Crystal	System	Functional	Remark	Result
amorphous In-Ga-Zn oxide (In:Ga:Zn = 2:3:1)	O atom (bonded to 3 Ga; 3.74 Å from the defect) at interstitial H (charge -1; as a hydroxyl; nearest metals Ga at 2.6 Å, Ga at 2.6 Å, Ga at 2.8 Å, Ga at 3.4 Å and Zn at 3.4 Å)	HSE06 on r2SCAN geometries	such values missed their lab check; a learned potential made the glass; it may ionize in a larger cell; metals trap two of the electrons, and in HSE06 such forms are almost never as stable as charge +1	¹⁷O quadrupole coupling constant (C_Q) 5.88 MHz
amorphous In-Ga-Zn oxide (In:Ga:Zn = 10:1:1)	O atom (bonded to 4 In; 3.03 Å from the defect) at an O vacancy (charge +2; the missing O was bonded to 3 In; nearest metals In at 1.8 Å, In at 2.4 Å, In at 2.5 Å, In at 3.2 Å and In at 3.3 Å)	LAK on r2SCAN geometries	such values missed their lab check; a learned potential made the glass	¹⁷O quadrupole coupling constant (C_Q) 1.49 MHz
amorphous In-Ga-Zn oxide (In:Ga:Zn = 4:1:1)	O atom (bonded to 2 In, 1 Ga and 1 Zn; 3.94 Å from the defect) at interstitial H (charge +1; as a hydroxyl; nearest metals Zn at 2.4 Å, Ga at 2.5 Å, In at 2.6 Å, In at 2.8 Å and In at 2.9 Å)	DFT-r2SCAN	such values missed their lab check; a learned potential made the glass	¹⁷O quadrupole coupling constant (C_Q) 2.96 MHz; η (EFG) 0.83
amorphous phase of InGaZnO4 (270 K/ps quench)	O atom (bonded to 4 In; to 4 In and 1 Zn without the defect; 3.99 Å from the defect) at an O vacancy with one H 2.1 Å away (charge -1; as H on metal; the missing O was bonded to 1 Ga and 3 Zn; the metals nearest to the vacant site are Ga at 1.7 Å, Zn at 1.8 Å, Zn at 2.0 Å, Zn at 2.6 Å and Zn at 2.7 Å)	DFT-r2SCAN	such values missed their lab check; a learned potential made the glass; it may ionize in a larger cell; metals trap two of the electrons, and in HSE06 such forms are almost never as stable as charge +1; includes a lasting rearrangement of the glass	¹⁷O quadrupole coupling constant (C_Q) 5.03 MHz; η (EFG) 0.18